{"formula": "ordered Ag2SnSTe1.5Se0.5", "sg": "P1", "xc": "hybrid DFT (HSE06)", "remark": "doubtful: it includes the strain energy of another functional's geometry", "energy of mixing from Ag2SnSSe2 and Ag2SnSTe2 in the Cmc21 structure [meV/atom]": 2.117}